Within DFT-HSE06, neutral lanthanum on the strontium site (LaSr) in Sr3LaFe4O12 (Im-3m, no. 229) (pure-element reservoirs, 40-atom supercell) (remark: doubtful: it includes the strain energy of another functional's geometry) is found to have a formation energy of -3.04 eV.

Within PBE0@PBE, a neutral native yttrium interstitial (Y_i) in YLuF6 (Fm-3m, no. 225) (supercell of 32 atoms) is found to have a calculated width of the largest electronic gap close to EF of 7.474 eV, a calculated HOMO-LUMO energy gap ΔEHL of 2.065 eV, a total magnetization of the cell of 1 μB and a maximum atom-resolved spin moment of 0.206 μB.

Within DFT-r2SCAN, a neutral Cs vacancy in Cs2NbSBr5 (I4mm) (36-atom cell, from the pure elements) is found to have a formation energy of 5.23 eV.

BiSb5Te8 (Immm, no. 71) was studied in DFT-r2SCAN, where its atomic volume equals 34.0 Å3/atom.

Within MACE-MPA-0 (machine-learned potential), the (100) surface of Sc2Al3Ge2 (C2/m) (14.4 Å film) is found to have a surface energy γ of 1.05 J/m2.

Within PBEsol+SOC, a (100)-oriented BaMnP surface (P4/nmm, no. 129) (3.8 Å thin film) is found to have a surface energy γ of 1.07 J/m2.

Within WC, the (110) surface of Co4Pt5Zn (P4/mmm) (5.7 Å film) (remark: doubtful: it includes the strain energy of another functional's geometry) is found to have a surface energy γ of 2.62 J/m2.

Substitutional gold on the rhodium site (AuRh) in Rh2Pd13 (P-1, no. 2) (1/4 substitution) was studied in DFT-r2SCAN (remark: doubtful: the run may have ended in a false, metastable or unconverged electronic or spin state), where its density of electronic states g(E) within roughly 0.4 eV on either side of the Fermi level equals 1.607 states/eV per atom.

a (010)-oriented BaCaZn surface (C2/m, no. 12) (8.9 Å thin film) was studied in HSEsol, where its E_vac − EF equals 2.51 eV.

Within DFT-HSE06, substitutional cadmium on the silver site (CdAg) in CaAgZnSi2 (I-4m2, no. 119) (1/5 substitution) is found to have a density of electronic states g(E) within roughly 0.4 eV on either side of the Fermi level of 0.149 states/eV per atom.

In2PSb (Ima2) was studied in DFT-HSE06, where its calculated HOMO-LUMO energy gap ΔEHL equals 0.071 eV.

Ag substituting for Si in Bi4Si3O12 (I-43d) (1 in 6) was studied in DFT-r2SCAN, where its ⟨d⟩ from the doped site to its 4 NNs equals 1.994 Å and its volumetric strain based on volume per atom equals 0.155 %.

Substitutional zinc on the cobalt site (ZnCo) (next to 9 Co and 3 Rh) in RhCo2Ag (P3m1, no. 156) (1/18 substitution) was studied in DFT-r2SCAN, where its spin polarization near the Fermi level equals -47.74 %, its total magnetization of the cell equals 38.47 μB and its maximum atom-resolved spin moment equals 2.157 μB.

a (010)-oriented NiSiSe surface (Pca2_1, no. 29) (11.4 Å thin film) was studied in DFT-PBEsol, where its electron affinity (EA) equals 4.81 eV.

a (001)-oriented IrCo8 surface (I4/mmm, no. 139) (3.5 Å thin film) was studied in DFT-r2SCAN, where its maximum atom-resolved spin moment equals 2.044 μB.

Within DFT-PBEsol, a (100)-oriented CsRbBi2S4 surface (C2, no. 5) (11.8 Å thin film) is found to have an electron affinity (EA) of 3.18 eV.